Computed values

compound & system & functional & shortest tantalum-iridium distance [angstrom] & Ta solute Bader net charge [e] & change in grain boundary normal expansion with respect to the clean boundary [angstrom] \\
\hline
Ta at the Σ11 STGB (boundary plane (113), tilt axis [11̄0]) in fcc Ir & on Ir sites, solute coverage 1.17 atoms/nm² & r2SCAN & 2.73 & 1.77 & 0.02 \\